Computed values

LDA run on LiBi (space group P4/mmm) finished: cell volume per atom = 22.4 Å3/atom
GGA-PBEsol run on Ti₂NbVSi₄ (space group No. 47) finished: DOS near E_F (about ±0.2 eV) = 0.552 states/eV per atom
GGA-PBEsol run on YAlN₂ (space group No. 115) finished: E_f = -1.32 eV atom⁻¹
GGA-PBEsol run on HfWO₅ (space group No. 26) finished: reciprocal of the direction-averaged inverse hole effective mass = 2.658 m_e
PET-OMAD-S (machine-learned potential) run on HfTi2TaN4 (space group P3m1) finished: elastic stiffness c44 = 117.8 GPa, ν (Hill average) = 0.266, v_L (polycrystal) = 6.598 km/s, transverse wave speed c_T in a polycrystalline solid = 3.723 km/s, θ_D from the mean sound velocity = 570.5 K
GGA-PBE run on HfZrTiO6 (space group P3m1) finished: E_f = -3.20 eV atom⁻¹
GGA-PBE run on ordered NbTe₁.₅Se₀.₅, free-standing 2D crystal finished: mean NN distance = 2.706 angstrom, thickness excluding van der Waals radii = 3.767 angstrom, cell parameter a = 3.616 angstrom, unit cell dimension b = 6.245 angstrom, ⟨d⟩ from the Nb site to its 6 NNs = 2.760 angstrom
rev-vdW-DF2 run on ZrSnSSe₃ (space group No. 156), biaxially strained by +2.4% in the (0001) plane, cell otherwise fixed finished: reciprocal of the direction-averaged inverse hole effective mass = 0.644 m_e, elastic strain energy = 11.60 meV per atom, average in-plane stress (tensile positive) = 2.974 GPa
PBE+D3(BJ) run on In2SeS (space group P-6m2) (remark: without LO-TO splitting) finished: highest-frequency Γ mode without LO–TO splitting = 275 cm^-1
AM05 run on Na₂Mg₂CS (space group No. 99) finished: CBM effective mass = 0.18 m_e
PBE+D3(BJ) run on ordered W₀.₂Mo₀.₈S₂ (space group No. 8), +3% biaxial strain parallel to (100) finished: cell parameter a = 14.86 angstrom, unit cell dimension b = 3.248 angstrom, lattice parameter c = 11.23 angstrom, density = 5.447 g/cm^3, mean NN distance = 2.398 angstrom, d_min(Mo–first shell) = 2.392 angstrom
GGA-PBEsol run on AuIn (space group No. 221) finished: density = 12.91 g/cm^3, mean NN distance = 2.964 angstrom, cell parameter a = 3.423 angstrom, minimum nearest-neighbour distance for Au = 2.964 angstrom
TPSS run on ReMoO₆ (space group No. 99) finished: DOS near E_F (about ±0.2 eV) = 0.166 states/eV per atom
r²SCAN run on Mg₄Cr₂O₇ (space group No. 64) finished: largest local magnetic moment (spin contribution) = 2.810 Bohr magnetons
PBE+D3(BJ) run on CdSnO₂ (space group No. 99) finished: E_f = -1.02 eV atom⁻¹
rev-vdW-DF2 run on rock-salt GeS (space group No. 225) finished: θ_D from the mean sound velocity = 411.7 K
MACE-MPA-0 (machine-learned potential) run on Pt₂NiGe₂ (space group No. 38) finished: G_VRH = 49.49 GPa, Young's modulus (Voigt–Reuss–Hill average) = 134.1 GPa, ν (Hill average) = 0.355, v_L (polycrystal) = 4.152 km/s, transverse wave speed c_T in a polycrystalline solid = 1.968 km/s, θ_D from the mean sound velocity = 264.7 K
PBE+U run on K₃V₈O₁₇ (space group No. 8) finished: cell volume per atom = 13.1 Å3/atom
GGA-PBEsol run on In₅Sn (space group No. 12), +0.75% biaxial strain parallel to (010) finished: largest In–ligand distance in the first coordination shell = 3.464 angstrom, (010) out-of-plane strain = -0.909 %
r²SCAN run on WCS (space group No. 12) finished: E_f = 0.29 eV atom⁻¹
MS2 run on wurtzite Si₀.₅Ge₀.₅ finished: reciprocal of the direction-averaged inverse hole effective mass = 0.217 m_e
revPBE run on Ti2MnOs (space group Fm-3m), at 1.5 GPa finished: DOS near E_F (about ±0.2 eV) = 0.652 states/eV per atom, average v_F = 4.295 10⁵ m/s, spin polarization near the Fermi level = -31.02 %, largest local magnetic moment (spin contribution) = 0.694 Bohr magnetons
LDA run on GeSi₂ (space group No. 74), 4.5 GPa (remark: without LO-TO splitting) finished: highest-frequency Γ mode without LO–TO splitting = 532 cm^-1
GGA-PBE run on OsAl2 (space group I4/mmm), +1.6% biaxial strain in the (001) plane finished: elastic strain energy = 8.089 meV per atom, average in-plane stress (tensile positive) = 5.653 GPa